DFT results

[r2SCAN+rVV10 + transition-state theory with a kT/h prefactor] a regular Si-O bond near the interface of SiO2 on the polar faces of 4H-SiC (model 4), 1.4 Å into the amorphous SiO2 from interface 1, the Si face, (0001), of 4H-SiC against SiO2, total charge 0, reaction: Si-O + H2O → Si-OH + H-O (remark: one path at one site in one model; not checked against measurements): common logarithm of the forward rate coefficient in s⁻¹, with zero-point correction, at 125 °C = -3.7, common logarithm of the forward rate coefficient in s⁻¹, with zero-point correction, at 400 °C = 3.3, log10(k_rev/s⁻¹) with zero-point energy correction at 125 °C = 6.6, log10(k_rev/s⁻¹) with zero-point energy correction at 400 °C = 9.4
[LC-ωPBE + transition-state theory with a kT/h prefactor] Si dangling bond backed by two Si and one Ge near the interface of the HfO2/SiO2 stack on Si0.75Ge0.25(001) strained to Si, 0.4 Å into the Si0.75Ge0.25 from interface 1, the upper (001) face of Si0.75Ge0.25 against SiO2, total charge 0, reaction: Si• + NH3 → Si-NH2 + H (remark: one path at one site in one model; the bonds that change differ from those named; the released atom ends up bonded, not free; not checked against measurements): common logarithm of the forward rate coefficient in s⁻¹, with zero-point correction, at 125 °C = -0.3, common logarithm of the forward rate coefficient in s⁻¹, with zero-point correction, at 400 °C = 5.3
[r2SCAN + transition-state theory with a kT/h prefactor] regular silicon-oxygen bond near the interface of amorphous Al2O3 on amorphous SiO2, 0.4 Å into the amorphous Al2O3 from interface 1, total charge 0, reaction: Si-O + H2 → Si-H + H-O (remark: one path at one site in one model; more than one step, with one saddle converged; not checked against measurements): common logarithm of the forward rate coefficient in s⁻¹, with zero-point correction, at 125 °C = -26.3, common logarithm of the forward rate coefficient in s⁻¹, with zero-point correction, at 400 °C = -10.1, log10(k_rev/s⁻¹) with zero-point energy correction at 125 °C = -13.5, log10(k_rev/s⁻¹) with zero-point energy correction at 400 °C = -2.5
[RPBE + transition-state theory with a kT/h prefactor] a regular Si-N bond near the interface of nitrided SiO2 on Si(110), 0.2 Å into the amorphous SiO2 from interface 1, total charge 0, reaction: Si-N + H2 → Si-H + H-N (remark: one path at one site in one model; may include a change elsewhere in the stack; not checked against measurements): common logarithm of the forward rate coefficient in s⁻¹, with zero-point correction, at 125 °C = 0.6, common logarithm of the forward rate coefficient in s⁻¹, with zero-point correction, at 400 °C = 5.8, log10(k_rev/s⁻¹) with zero-point energy correction at 125 °C = -7.6, log10(k_rev/s⁻¹) with zero-point energy correction at 400 °C = 1.0
[r2SCAN + transition-state theory with a kT/h prefactor] V_O near the SiO2/Si0.5Ge0.5(001) interface, Si0.5Ge0.5 strained to Si, 2.0 Å into the amorphous SiO2 from interface 1, total charge 0, reaction: Si-Si + HF → Si-F + H-Si (remark: one path at one site in one model; an end point may not be fully relaxed; more than one step, with one saddle converged; not checked against measurements): common logarithm of the forward rate coefficient in s⁻¹, with zero-point correction, at 125 °C = 1.5, common logarithm of the forward rate coefficient in s⁻¹, with zero-point correction, at 400 °C = 6.4
[HSE06 + transition-state theory with a kT/h prefactor] an O vacancy near the interface of orthorhombic HfO2(100) on amorphous SiO2, 0.3 Å into the orthorhombic HfO2 from interface 1, total charge 0, reaction: the O vacancy + H2 → 2 H on its cations (remark: one path at one site in one model; the bonds that change differ from those named; not checked against measurements): common logarithm of the forward rate coefficient in s⁻¹, with zero-point correction, at 125 °C = -5.3, common logarithm of the forward rate coefficient in s⁻¹, with zero-point correction, at 400 °C = 2.3, log10(k_rev/s⁻¹) with zero-point energy correction at 125 °C = -9.8, log10(k_rev/s⁻¹) with zero-point energy correction at 400 °C = -0.3
[r2SCAN + transition-state theory with a kT/h prefactor] regular Si-Ge bond near the interface of SiO2 on Ge(001), 0.2 Å into the amorphous SiO2 from interface 2, total charge +1, reaction: Si-H-Ge → Si-Ge + H on a nearby anion (remark: one path at one site in one model; an end point may not be fully relaxed; more than one step, with one saddle converged; not checked against measurements): common logarithm of the forward rate coefficient in s⁻¹, with zero-point correction, at 125 °C = 0.1, common logarithm of the forward rate coefficient in s⁻¹, with zero-point correction, at 400 °C = 5.6
[HISS + transition-state theory with a kT/h prefactor] unsaturated bond on a Ga atom bonded to three N atoms, close to the interface of HfO2 on GaN(0001), 0.7 Å into the GaN from interface 1, the Ga face, (0001), of GaN against HfO2, total charge 0, reaction: Ga-H + H2O → Ga-OH + H2 (remark: one path at one site in one model; not checked against measurements): common logarithm of the forward rate coefficient in s⁻¹, with zero-point correction, at 125 °C = -4.1, common logarithm of the forward rate coefficient in s⁻¹, with zero-point correction, at 400 °C = 3.1, log10(k_rev/s⁻¹) with zero-point energy correction at 125 °C = -5.7, log10(k_rev/s⁻¹) with zero-point energy correction at 400 °C = 2.1